compound; space group; method; net magnetic moment μ [μB/atom]
rutile-type zirconium(IV) oxide; -; HSE06 hybrid DFT; 0.00
trigermanium tetranitride; I-43d; r2SCAN meta-GGA; 0.00